First-principles data

SevenNet-l3i5 (machine-learned potential) predicts that scandium replacing niobium (ScNb) (8-fold site) in rhombohedral InRu4Nb3 (R-3m, rhombohedral) (sublattice concentration 1/12) has a substitutional energy of -1.48 eV.